Simulation summary

Formula & Symmetry & System & Theory & Result \\
\hline
BiCSbY$_4$ & Cmcm & - & DFT-HSE06 & D(E) averaged from about 0.4 eV below to about 0.4 eV above E$_F$ 0.619 states/eV per atom; mixing energy relative to Y$_4$CSb$_2$ and Y$_4$CBi$_2$ in the I4/mmm structure 2.112 meV atom⁻¹ \\
LaCoC2 & Amm2 & - & DFT (LDA) & D(E) averaged from about 0.4 eV below to about 0.4 eV above E$_F$ 0.462 states/eV per atom \\
Ca$_2$Mg$_5$Y & I4/mmm & point defect Ca$_{i}^{×}$, 32-atom cell & DFT-PBEsol & D(E) averaged from about 0.4 eV below to about 0.4 eV above E$_F$ 0.705 states/eV per atom \\
AgGe$_3$La$_2$Zn$_4$ & C222 & point defect Al$_{Ge}$ (4-fold site), 1 in 9 & optB88-vdW & D(E) averaged from about 0.4 eV below to about 0.4 eV above E$_F$ 0.331 states/eV per atom \\
C$_2$N$_2$Nb$_3$Ti & I4/mmm & - & OFR2 & D(E) averaged from about 0.4 eV below to about 0.4 eV above E$_F$ 0.423 states/eV per atom \\
Ta5Nb5C2N3 & P3m1 & - & rMGGAC & D(E) averaged from about 0.4 eV below to about 0.4 eV above E$_F$ 0.384 states/eV per atom \\
AuMg$_3$Zn$_8$ & R3m & - & r²SCAN+SOC & D(E) averaged from about 0.4 eV below to about 0.4 eV above E$_F$ 0.234 states/eV per atom \\
Ni$_2$Si$_3$ & P6$_3$/mmc & point defect V$_{Si}^{×}$ (6-fold site), 40-atom cell & DFT-HSE06 & D(E) averaged from about 0.4 eV below to about 0.4 eV above E$_F$ 0.266 states/eV per atom \\
L12 Cu$_3$Pd & - & point defect Au$_{Cu}$, 16.7% Au & r²SCAN+SOC & D(E) averaged from about 0.4 eV below to about 0.4 eV above E$_F$ 0.305 states/eV per atom \\
Sc4SiAsS2 & P2/m & Al substituting for Si, 1 in 4 & DFT-PBEsol & D(E) averaged from about 0.4 eV below to about 0.4 eV above E$_F$ 0.343 states/eV per atom \\
C$_3$Nb$_2$Ta$_4$ & P31m & point defect Nb$_{i}^{×}$, 27-atom cell & DFT-HSE06 & D(E) averaged from about 0.4 eV below to about 0.4 eV above E$_F$ 0.316 states/eV per atom \\
CoO$_2$Pt & R-3m & - & TM & D(E) averaged from about 0.4 eV below to about 0.4 eV above E$_F$ 0.230 states/eV per atom \\
MoNi$_3$Pt$_3$ & P6$_3$/m & point defect V$_{Mo}^{×}$, 28-atom cell & DFT-HSE06 & D(E) averaged from about 0.4 eV below to about 0.4 eV above E$_F$ 0.649 states/eV per atom \\
Al$_4$CaNi$_2$Sc & Amm2 & point defect Y$_{Ca}$, 1 in 4 & DFT-HSE06 & D(E) averaged from about 0.4 eV below to about 0.4 eV above E$_F$ 0.377 states/eV per atom \\
La$_2$Pd$_5$Si$_2$ & P4/mmm & point defect Pd$_{La}^{×}$ (12-fold site), 36-atom cell & DFT-r2SCAN & D(E) averaged from about 0.4 eV below to about 0.4 eV above E$_F$ 0.498 states/eV per atom \\
Ge3C4 & Cm & P substituting for Ge (site 4 of 6), 1 in 18 & DFT (LDA) & D(E) averaged from about 0.4 eV below to about 0.4 eV above E$_F$ 0.155 states/eV per atom \\
Hf$_2$S & P-3m1 & point defect Mo$_{Hf}$, 1 in 18 & TM & D(E) averaged from about 0.4 eV below to about 0.4 eV above E$_F$ 0.425 states/eV per atom \\
Co$_2$Ge$_2$PdPt & P4mm & - & EV93 & D(E) averaged from about 0.4 eV below to about 0.4 eV above E$_F$ 0.884 states/eV per atom; spin polarization near the Fermi level -57.77 %; largest atomic spin magnetic moment 0.696 μ_B \\
BiRh$_4$Sb$_3$Sr$_2$ & C222 & - & DFT-PBEsol & D(E) averaged from about 0.4 eV below to about 0.4 eV above E$_F$ 0.669 states/eV per atom \\
RuCu8Al3 & P3m1 & Au substituting for Cu (site 1 of 8), 12.5% Au & vdW-DF3-opt2 & D(E) averaged from about 0.4 eV below to about 0.4 eV above E$_F$ 0.399 states/eV per atom \\
A15 AuNb$_3$ & - & point defect Mo$_{Au}$, 1 in 8 & DFT-HSE06 & D(E) averaged from about 0.4 eV below to about 0.4 eV above E$_F$ 0.889 states/eV per atom \\
AgGe$_3$Sr & I4mm & - & revTPSS & D(E) averaged from about 0.4 eV below to about 0.4 eV above E$_F$ 0.302 states/eV per atom \\
GaNiSc$_2$ & P4/mmm & point defect V$_{Ga}^{×}$, 32-atom cell & DFT-HSE06 & D(E) averaged from about 0.4 eV below to about 0.4 eV above E$_F$ 0.469 states/eV per atom \\
Ca$_3$IrSn$_3$ & P-1 & point defect Ca$_{i}^{×}$, 28-atom cell & DFT (LDA) & D(E) averaged from about 0.4 eV below to about 0.4 eV above E$_F$ 0.414 states/eV per atom \\